DFT results

At the RPBE level, TaW8 (I4/mmm, tetragonal) (remark: +2.36 eV on another face) shows a RPBE adsorption energy difference E_ads(C) − E_ads(O) of 2.98 eV.
According to RPBE, NbW4 (I4/m, tetragonal) (slab: large) (remark: +2.95 eV on another face) has a RPBE adsorption energy difference E_ads(C) − E_ads(O) of 2.38 eV.